First-principles data

Ta5In3 (Im-3m) by PET-OMAD-S (machine-learned potential) (remark: doubtful: the cell and its end members may not have kept one structure) -> energy of mixing from Ta and In in the Im-3m structure 275.3 meV/atom